First-principles data

When fluorine at the coincidence-lattice interface of copper (111) with the (0001) face of β-phase Si3N4 (most energetically favourable site, 1 impurity atom per 0.50 nm², cell matching 9:1, misorientation 0°, strain on Si3N4 -0.3%/-0.3%) is calculated with r2SCAN meta-GGA (remark: an idealized interface, with no sites tried inside the Si3N4), the nearest Si neighbor distance of the F solute is 1.62 Å, the nearest Cu neighbor distance of the F solute is 2.15 Å, the F solute charge from Bader analysis is -0.90 e and the V_Voronoi of the F solute is 14.4 Å^3.

When the reaction HBr(g) → HBr(surface, split or whole) on HBr/AlN(10-10) (1.1 molecules nm⁻² adsorbed on the clean surface) (surface area of 0.93 nm² per cell) is calculated with r²SCAN+rVV10 (remark: not checked against measurements), the mean energy of reaction for building up this coverage from zero is -3.52 eV.

When Mo on the Hf site (MoHf) in monoclinic hafnium oxide (charge 0, spin 1, about C1 symmetry, nucleus: O with 3 Hf at 2.16 to 2.24 Å and 1 Mo at 2.19 Å, 2.19 Å from the atom with the most spin) is calculated with r²SCAN on HSE06 geometries (remark: in a test radical the isotropic part was over 25% off the all-electron value), the ¹⁷O A_iso is -0.35 MHz and the anisotropic part b of the ¹⁷O hyperfine interaction (A∥ = a_iso + 2b) is 1.85 MHz.

When Mg-substituted, oxygen-deficient TiO2 (α-PbO2 type, 1 Ti replaced and 1 O removed per 16 f.u.) (stress-free P1 structure, lowest-energy arrangement identified) is calculated with HSE06 on r²SCAN+rVV10 geometries (remark: not checked against measurements; the α-PbO2-type cell's phonons weren't tested), the calculated band-gap energy is 4.31 eV.

We ran ωB97M-V//ωB97X-D3(BJ) on the gas-phase dissociation AgCl(PMe3)⁻ → Ag(PMe3)⁻ (as loosely held pieces) + Cl (remark: not checked against measurements; the ion is at best metastable; a dipole-bound anion wouldn't show in this basis) and found that its ΔE of dissociation at 0 K is 3.64 eV.

We ran HSE06 ΔSCF on r²SCAN+rVV10 geometries on a C atom (in a molecule with no bond to the surface; bonded to 3 H and O) of intact adsorbed Hf(MeCp)2Me(OMe) on α-cristobalite SiO2(101) with 4.9 Q³ silanols/nm² (θ = 0.61 nm⁻²) (remark: not checked against measurements) and found that its core-level C 1s binding-energy shift (relative to C bonded to 3 H and O in gaseous Hf(MeCp)2Me(OMe)) is -0.16 eV.

We ran HSE06 hybrid DFT on a vacancy–As defect pair (VSi–AsSi) in 4H-silicon carbide (4H polytype, charge -1, spin 1, on the quasi-cubic site of Si and the quasi-cubic site of Si, about C1 symmetry, nucleus: C with 3 Si at 1.83 to 1.84 Å, with the most spin) and found that its ¹³C hyperfine A-tensor eigenvalue closest to zero is 31.2 MHz, its ¹³C hyperfine principal value A_2 (intermediate in magnitude) is 32.1 MHz, its largest-magnitude principal value of the ¹³C hyperfine tensor is 119 MHz and its core-polarization contribution to the ¹³C isotropic hyperfine coupling constant is -33.5 MHz.

We ran optB88-vdW//rev-vdW-DF2 on Rh(CH2CHCH2)2(ads) → Rh(CH2CHCH2)(CH2CHCH)(ads) + H(ads) on the Rh(111) surface (remark: this method puts whole depositions too far uphill) and found that its reaction energy at infinite separation of the adsorbed species is -0.41 eV.

We ran HSE06-D3(BJ)//r²SCAN+rVV10 with a ωB97M-V cluster correction on the etch step (*Si)(*SiH)2SiF + HF(g) → (*SiH)2SiF2 + *SiH (HF breaking the Si-Si back bond) on (110) surface of silicon with every outermost atom terminated by a single hydrogen atom (simulation cell of 1.25 nm²) (remark: r2SCAN+rVV10 missed its lab check on barriers) and found that its intrinsic activation barrier (referenced to the adsorbed reactants) is 1.89 eV, its E_TS (relative to separated reactants) is 1.63 eV and its energy barrier for the reverse reaction is 2.64 eV.

We ran harmonic transition-state theory on rev-vdW-DF2 on CH2OH(a) → HCHO(a) + H(a) on the Si-terminated (110) face of Mo5Si3 (remark: this method missed its lab check on barriers) and found that its log10 k_fwd (s⁻¹) at 200 °C is 6.2, its log10 k_fwd (s⁻¹) at 300 °C is 7.3, its log10 k_fwd (s⁻¹) at 400 °C is 8.2 and its log10 of the reverse rate constant in s⁻¹ at 300 °C, per site at unit coverages is -1.4.

When the gas-phase dissociation InBr3(CO) → InBr2(CO) + Br is calculated with r²SCAN-D4//ωB97X-D3(BJ) (remark: not checked against measurements), the BDE at 0 K is 3.26 eV.

When gaseous SiCl4(NHMe2)⁺ (doublet, in loosely held pieces, cation of: tetrachloro(dimethylamine)silicon) is calculated with ωB97X-D3(BJ), the Si Hirshfeld charge is 0.35 e, the least positive Hirshfeld charge at a single Cl center is -0.08 e, the most positive chlorine Hirshfeld atomic charge is -0.02 e, the Hirshfeld ρ_s(Si) is 0.00, the lowest Hirshfeld spin population among the chlorine atoms is 0.00 and the highest Hirshfeld spin population among the chlorine atoms is 0.01.

When gaseous Ru(CO)4(thf) (name: tetracarbonyl(tetrahydrofuran)ruthenium) is calculated with ωB97M-V without VV10//ωB97X-D3(BJ) (remark: not checked against measurements), the orientationally averaged static electronic polarizability is 22.0 Å^3.

We ran HSE06 on r²SCAN geometries on an O atom (bonded to 2 In, 1 Ga and 1 Zn; 3.24 Å from the defect) at an O vacancy (charge 0; the missing O was bonded to 2 In and 1 Ga; nearest metals In at 1.7 Å, In at 1.8 Å, Ga at 2.2 Å, Ga at 2.9 Å and In at 3.4 Å) in amorphous InGaZnO4 of low density (5.24 g/cm³) (remark: such values missed their lab check; a learned potential made the glass) and found that its oxygen-17 quadrupolar coupling C_Q is -1.88 MHz.

We ran rev-vdW-DF2 on the transition state of hydrogen in-diffusion at the (100) surface of palladium (1.6 H atoms per nm², between the lowest-energy site up to 2.15 Å below the surface and the lowest-energy site 2.15–4.3 Å below it) and found that its height of the hydrogen atom over the uppermost atoms of the pristine surface is -3.22 Å, its distance between H and the closest Pd atom is 1.70 Å and its Bader charge on H is -0.02 e.

We ran PBE0-D3(BJ)//ωB97X-D3(BJ) on gaseous W(iPr)Cl5 (name: pentachloro(isopropyl)tungsten) (remark: not checked against measurements) and found that its vertical IP is 9.41 eV, its adiabatic ionisation energy to the rearranged cation is 7.05 eV, its vertical first electron affinity is 3.29 eV, its adiabatic electron affinity EA_ad is 3.58 eV and its vertical detachment energy of the anion is 3.82 eV.

When an O atom (bonded to 2 Ga and 1 Zn; 2.45 Å from the defect) at an O vacancy holding two H (charge 0; as two H on metals; the missing O was bonded to 3 Ga; nearest metals Ga at 1.6 Å, Ga at 2.2 Å, Ga at 3.1 Å, Zn at 3.2 Å and Ga at 3.3 Å) in Ga-Zn-O in the amorphous phase (Ga:Zn at. ratio 2:1) is calculated with HSE06 on r²SCAN geometries (remark: such values missed their lab check; a learned potential made the glass), the oxygen-17 quadrupolar coupling C_Q is 5.04 MHz.

When the gas-phase reaction cyclo[C(CH3)CH2CH2CHCHCH] → cyclo[C(CH3)CH2CHCHCHCH] + H is calculated with a collision-limit estimate on ωB97M(2)//PBE0-D3(BJ) with Lindemann falloff (remark: not checked against measurements), the decadic logarithm of the maximum rate coefficient in s⁻¹ at 300 °C in 100 Pa of N2 is -12.2.

We ran DFT (PBEsol) on cobalt (#194) (constant hydrostatic P = 8 GPa, tension ∥ [2-1-10], other σ_ij relaxed, σ and ε referenced to the state under P alone) (remark: not checked against measurements; the functionals may not fail in the same way) and found that its ideal tensile strength (ITS, first local maximum in true stress) is 15.1 GPa and its engineering strain corresponding to the ideal tensile strength is 8.4 %.

We ran ωB97X-D3(BJ) on gaseous FeCl(CO)⁺ (quintet, cation of: carbonylchloroiron) and found that its energy of zero-point vibrations is 0.230 eV.

When In-doped wurtzite AlN with In on 8.33% of cation sites ((0001) growth plane, -3% biaxial strain, disorder represented by a single quasi-random Al44In4N48 supercell) is calculated with DFT (PBEsol) (remark: not checked against measurements), the a-axis lattice constant is 3.052 Å and the c-axis lattice parameter is 5.135 Å.

When Zr-substituted perovskite SrTiO3 (1 Zr on Ti sites per 4 formula units) (P1 phase, (001) film, biaxial strain of -1%, a ≤ b in pseudocubic notation) is calculated with DFT-LDA (remark: not checked against measurements; for one orientation of the dopants), the a-axis lattice constant is 3.869 Å, the unit cell parameter b is 3.869 Å, the c-axis lattice constant is 3.972 Å, the V/Z is 59.46 Å^3 and the mean metal–anion–metal bridging angle between octahedra is 167.9 deg.

We ran HSE06 hybrid DFT on Zn-doped wurtzite BeO with Zn on 50% of cation sites (zero pressure, one Be24Zn24O48 SQS) (remark: not checked against measurements) and found that its clamped static relative permittivity perpendicular to the c axis is 8.87, its ε_∥(0) for E ∥ c at fixed strain is 9.35, its ε_∞,⊥ is 3.36 and its high-frequency relative permittivity ε_∞ along c is 3.42.

We ran harmonic transition-state theory on r²SCAN+rVV10//rev-vdW-DF2 on the dissociation of cyclo[CH2CH2CH2CHCHCH]* into chd* and H* on the Ru(10-15) surface (chd: 1,3-cyclohexadiene) (remark: the same calculation in rev-vdW-DF2 missed its lab check on barriers) and found that its log10 k_fwd (s⁻¹) at 200 °C is 12.6, its log10 k_fwd (s⁻¹) at 300 °C is 12.7, its log10 k_fwd (s⁻¹) at 400 °C is 12.8 and its log10 of the reverse rate constant in s⁻¹ at 300 °C, per site at unit coverages is 6.5.

When W on the Zr site (WZr) in B1 zirconium nitride is calculated with DFT (PBEsol) (remark: not checked against measurements), the trace of the relaxation volume tensor is -4.4 Å^3, the biaxial strain coefficient of the formation energy, (001) plane, tensile strain positive is 120 meV/% and the formation energy change per unit tensile strain under [100] uniaxial stress is 50 meV/%.

We ran HSE06 on r²SCAN geometries on the nearest metal to an H on metal at interstitial H (charge -1) in amorphous phase of In-Ga-Zn-O with 1:3:6 cation stoichiometry (remark: such values missed their lab check; a learned potential made the glass; some sites include a lasting rearrangement of the glass; most sites probably have a lower form) and found that its highest gallium-71 quadrupolar coupling magnitude C_Q across 7 sites where the atom is gallium is 24.3 MHz and its ⁷¹Ga NMR C_Q magnitude spread (1σ, 7 sites where that atom is Ga) is 3.9 MHz.

We ran r²SCAN with HSE06 band edges on the Ag interstitial (Ag_i) in monoclinic zirconia (#14) (optimal growth conditions for doping, Ag at 0 eV on a chemical-potential scale where the pure element is 0) (remark: a lower state may be missing; an unsure finite-size correction; not checked against measurements) and found that its defect formation energy at the valence band maximum (q = +3) is -1.79 eV.

We ran transition-state theory on rev-vdW-DF2//r²SCAN+rVV10 on the reaction O-H* + Ru(PhEt)(Et-chd) → O-Ru(PhEt)(Et-chd·H)* (Ru(PhEt)(Et-chd) = (1-ethyl-1,4-cyclohexadiene)(ethylbenzene)ruthenium) on Cu2O(100) with a bridging OH density of 5.6 nm⁻², as a model of the native oxide on Cu (1.43 nm² periodic slab, gas held at 10 Pa) (remark: this method missed its lab check on sticking probabilities; a lower path may exist; crowded by its periodic images) and found that its Arrhenius activation energy of the reaction from the adsorbed state at 250 °C is 1.58 eV, its common logarithm of the forward reaction rate coefficient (per second, from the adsorbed state) at 250 °C is -2.7 and its log10 of the site-normalised forward rate (s⁻¹) at 250 °C, reverse step neglected is -9.5.

When the reaction O-H* + SiMe3(NEt2) → O-SiMe3* + HNEt2 (SiMe3(NEt2) = (diethylamino)trimethylsilane) on amorphous Al2O3 with 7.2 OH per nm² (1.11 nm² cell, gas at 10 Pa) is calculated with transition-state theory on ωB97M-V//r²SCAN+rVV10 (remark: r2SCAN+rVV10 missed its lab check on sticking probabilities; one patch of a glass that a learned potential made; the slab has a lower form), the log10 of the net turnover frequency in s⁻¹ at 150 °C, neglecting competing reactions is -2.3, the log10 of the net turnover frequency in s⁻¹ at 250 °C, neglecting competing reactions is -2.6, the log10 of the net turnover frequency in s⁻¹ at 350 °C, neglecting competing reactions is -2.8 and the log10 of the net turnover frequency in s⁻¹ at 450 °C, neglecting competing reactions is -2.9.

When the reaction VCl4(g) → VCl3(g) + Cl(g) is calculated with ωB97M-V//ωB97X-D3(BJ) (remark: not checked against measurements; unsure, as CCSD(T) disagrees), the BDE at 0 K is 2.83 eV.

When Al(C2H5)(MeCp) adsorbed on Al/Sc-terminated Al3Sc(111) is calculated with RPBE//rev-vdW-DF2 (remark: the same calculation in rev-vdW-DF2 missed its lab check), the reaction energy of formation from solid aluminum, gaseous CH4 and gaseous H2 is 8.78 eV.

When HCN adsorbate on Mo3Si(110), Si-terminated is calculated with r²SCAN+rVV10//rev-vdW-DF2 (remark: the same calculation in rev-vdW-DF2 missed its lab check), the ΔE_ads (negative for stable adsorption) is -1.59 eV and the ΔE_f (vs. CH4(g), NH3(g), H2(g)) is 2.00 eV.